Simulation summary

crystal & symmetry & system & functional & remark & result \\
\hline
(110) ScAlN$_{2}$ surface & P4/mmm & 17.2 Å thick layer & PBE0 & - & computed minimum direct energy gap 2.893 eV \\
TiCu & - & (001) film, about 12 Å thick, with W for the outermost Ti & r2SCAN & - & vacuum work function 4.98 eV \\
Sb$_{2}$Se$_{2}$Te & R3m & two-dimensional (2D) nanosheet, number of layers: 1 & HSE06@PBE & doubtful & electron affinity (EA) 3.96 eV \\
CaAsTe$_{3}$ & R$\bar{3}$ & two-dimensional (2D) nanosheet, N = 3 layers & PBE+D3(BJ) & - & mean nearest-neighbour distance 2.695 Å; z$_{max}$ − z$_{min}$ of the atomic positions 18.18 Å; avg. interlayer spacing 7.158 Å \\